With LDA on r2SCAN+rVV10 geometries, we obtain for an unsupported (001) nanosheet comprising 8 cationic layers of orthorhombic Pca21-ZrO2 ([001] polar axis, 1×2 in-plane supercell, 1 extra O²⁻ on the positive surface and 1 missing from the negative surface per 53 Å²) (remark: not checked against measurements) a vacuum level at the polarization's positive face minus that at its negative face of -0.42 eV.